First-principles data

ZrSSe [P3m1], sheet, 2 layers
functional: PBE+D3(BJ)
energy of cleavage: 0.45 J/m²